First-principles data

We ran r2SCAN on α-manganese(II) sulfide and found that its rms displacement along one axis at 298 K (Mn) is 0.106 Å and its rms displacement along one axis at 298 K (S) is 0.087 Å.
When LaSiF7 in P21/c, #14 is calculated with r2SCAN, the rms displacement along one axis at 298 K (La) is 0.084 Å, the rms displacement along one axis at 298 K (Si) is 0.080 Å and the rms displacement along one axis at 298 K (F) is 0.124 Å.
We ran r2SCAN+U on Ga2CrSbO8 in Cmmm, #65 and found that its rms displacement along one axis at 298 K (Ga) is 0.063 Å, its rms displacement along one axis at 298 K (Cr) is 0.058 Å, its rms displacement along one axis at 298 K (Sb) is 0.054 Å and its rms displacement along one axis at 298 K (O) is 0.069 Å.
When MgCoSiO4 in Pnma is calculated with r2SCAN+U, the rms displacement along one axis at 298 K (Mg) is 0.074 Å, the rms displacement along one axis at 298 K (Co) is 0.069 Å, the rms displacement along one axis at 298 K (Si) is 0.061 Å and the rms displacement along one axis at 298 K (O) is 0.074 Å.